Calculated properties

Q: What does r2SCAN meta-GGA give for Y2MgTiN (P4/mmm)?
A: The electric field gradient (EFG) Vzz at titanium nuclei is -12.9 ×10²¹ V/m², the titanium electric field gradient (EFG) asymmetry parameter is 0.04, the magnitude of CQ(Ti) is 77.0 MHz, the highest zero-field quadrupole resonance frequency of the Ti nuclei is 16.5 MHz, the electric field gradient (EFG) Vzz at nitrogen nuclei is -3.45 ×10²¹ V/m² and the nitrogen electric field gradient (EFG) asymmetry parameter is 0.01.

Task: estimate the r2SCAN meta-GGA result for Sc5MgIn3 (P63/mcm, No. 193).
Answer: magnetic moment 0.00 μ_B/atom

Q: What does r2SCAN meta-GGA give for Ti4Pd3Al2 (C2/m, No. 12)?
A: The magnetic moment is 0.00 μ_B/atom.

Q: What does r2SCAN meta-GGA give for Ba2InTaO6 (Fm-3m)?
A: The formation energy is -2.98 eV per atom.

Task: estimate the r2SCAN+rVV10 result for CuSbS3 (R-3, No. 148).
Answer: dNN(Cu–S) 2.21 Å and dNN(Sb–S) 2.54 Å

Q: What does r2SCAN meta-GGA give for Fe3Ge (Pm-3m)?
A: The interband ε2 at 3 eV is 11 and the interband ε2 at 5 eV is 8.1.

Task: estimate the r2SCAN+rVV10 result for C36H38 (P-1, No. 2).
Answer: dNN(C–H) 1.08 Å and C–C nearest-neighbor distance 1.21 Å

Q: What does r2SCAN+rVV10 give for Rb5O2Cl (I4/mcm, No. 140)?
A: The E(VB) − E(VB−1) is 0.00 eV.

Task: estimate the r2SCAN+rVV10 result for CsNaSnBr6 (P312, No. 149).
Answer: average partial charge on cesium by Bader partitioning 0.88 e, average partial charge on sodium by Bader partitioning 0.87 e, average partial charge on tin by Bader partitioning 1.82 e and average partial charge on bromine by Bader partitioning -0.60 e

Q: What does r2SCAN meta-GGA give for V3Rh (Pm-3n, No. 223)?
A: The average partial charge on vanadium by Bader partitioning is 0.68 e and the average partial charge on rhodium by Bader partitioning is -2.03 e.

Q: What does r2SCAN meta-GGA give for La2ScAu3Ga4 (P-4m2, No. 115)?
A: The interband ε2 at 3 eV is 11 and the interband ε2 at 5 eV is 7.8.

Task: estimate the r2SCAN+rVV10 result for C14H14ClN3O (P-1, No. 2).
Answer: CBM effective mass 12.00 m_e

Q: What does r2SCAN meta-GGA give for VWP2 (P-3m1, No. 164)?
A: The real part of the dielectric constant at a wavelength of 633 nm is 2.0 and the ε″(633 nm) is 22.

Q: What does HSE06 hybrid DFT give for CaAgScS3 (Cmcm, No. 63)?
A: The calculated minimum vertical gap between the valence and conduction bands is 2.38 eV and the calculated band gap with SOC is 2.23 eV.

Q: What does r2SCAN meta-GGA give for AgAu15In4 (P4/mmm, No. 123)?
A: The 4d-projected electron count per Ag site in the occupied bands is 9.9, the centre of gravity of the occupied Ag 4d states with respect to the Fermi energy is -4.55 eV, the 5d-projected electron count per Au site in the occupied bands is 9.7, the centre of gravity of the occupied Au 5d states with respect to the Fermi energy is -4.65 eV, the 5s-projected electron count per In site in the occupied bands is 1.3 and the centre of gravity of the occupied In 5s states with respect to the Fermi energy is -6.24 eV.

Task: estimate the r2SCAN+rVV10 result for CrPS4 (P-1).
Answer: VB1–VB2 splitting in the spin channel of the VBM 0.00 eV